Calculated properties

Formula & System & Method & Remark & Frequency below which phonons carry 50% of the heat [THz] & Phonon mean free path Λ corresponding to a normalized cumulative thermal conductivity of 50% [nm] \\
\hline
4H-SiC & copper incorporated on the carbon sublattice, 4H polytype, quasi-cubic (k) C site, charge +3, Cu relaxed off the site, no free-carrier scattering, 1e20 defects/cm³, 300 K, relaxation-time approximation & PBEsol (partly with r²SCAN force constants) + T-matrix and Boltzmann transport & the same calculation in r2SCAN missed its lab check on dopants that give free carriers; the defect's scattering is probably a little low; may not be converged in the phonon mesh; from a small supercell, whose images affect the defect strongly & 2.5 & 360 \\